crystal  system  method  remark  result
parallel bilayer of H-MoTe2 in AbA AbA stacking  ε_biaxial = +2%, registry given bottom first, anions in caps  rev-vdW-DF2  not checked against measurements; sensitive to the choice of valence shells  relative stacking energy (AbA BcB set to zero) 100.67 meV per unit cell; interlayer distance between facing atomic planes 4.169 Å
a parallel bilayer of WS2 midway between AbA BcB and AbA CaC stacking  at -1% biaxial strain, sites lettered from the bottom, anions in capitals  DFT-LDA  not checked against measurements  relative stacking energy (AbA BcB set to zero) 16.85 meV per unit cell; interlayer distance between facing atomic planes 3.098 Å
bilayer of WSSe (Se-W-S from the bottom) on MoSSe (S-Mo-Se from the bottom) in AbA AbA stacking  stacking written from the bottom layer up, anion sites capitalized, lattice mismatch fully accommodated by strain  optB86b-vdW  not checked against measurements; sensitive to the choice of valence shells  relative stacking energy (AbA BcB set to zero) 64.53 meV per unit cell; interlayer distance between facing atomic planes 3.806 Å
bilayer of H-WSTe (S-W-Te from the bottom) on MoSe2 in AbA AbA stacking  stacking written from the bottom layer up, anion sites capitalized, lattice mismatch fully accommodated by strain  DFT-LDA  not checked against measurements  relative stacking energy (AbA BcB set to zero) 82.86 meV per unit cell; interlayer distance between facing atomic planes 3.701 Å; potential step (top vacuum minus bottom vacuum) 1338.8 mV
a bilayer of WSSe (S-W-Se from the bottom) in AbA AbA stacking  sites lettered from the bottom, anions in capitals  HSE06-D3(BJ) on r2SCAN+rVV10 geometries  not checked against measurements; sensitive to the layer spacing, which this method didn't relax  relative stacking energy (AbA BcB set to zero) 135.07 meV per unit cell
untwisted bilayer MoS2 with stacking sequence AbA-AbA  ε_biaxial = +4%, registry given bottom first, anions in caps  r2SCAN+rVV10  not checked against measurements  relative stacking energy (AbA BcB set to zero) 78.35 meV per unit cell; interlayer distance between facing atomic planes 3.713 Å
bilayer of MoSSe (S-Mo-Se from the bottom) in AbA CaC stacking  stacking order: bottom → top, anions: uppercase  rev-vdW-DF2  not checked against measurements; sensitive to the choice of valence shells  relative stacking energy (AbA BcB set to zero) 8.12 meV per unit cell; interlayer distance between facing atomic planes 3.112 Å
parallel bilayer of WSe2 with its upper layer shifted 5/12 of the cell's long diagonal from AbA AbA stacking  at +2% biaxial strain, sites lettered from the bottom, anions in capitals, AbA BcB is at 1/3  r2SCAN+rVV10  not checked against measurements  relative stacking energy (AbA BcB set to zero) 8.96 meV per unit cell; interlayer distance between facing atomic planes 3.311 Å; potential step (top vacuum minus bottom vacuum) -34.9 mV
bilayer of MoSSe (S-Mo-Se from the bottom) on MoSe2 midway between AbA BcB and AbA CaC stacking  stacking written from the bottom layer up, anion sites capitalized, lattice mismatch fully accommodated by strain  RPA@PBEsol on r2SCAN+rVV10 geometries  not checked against measurements; sensitive to the layer spacing, which this method didn't relax  relative stacking energy (AbA BcB set to zero) 18.65 meV per unit cell